Computed values

KLiCrO4 (I-4), (100) surface, 8.3 Å film by HSE06 → computed smallest direct gap 4.483 eV
Al1 H6 I1 O4 (C2/c, no. 15), Ga dopant on an Al site (Ga(Al)), sublattice concentration 1/4 by PET-OMat-S (machine-learned potential) → substitution energy 3.21 eV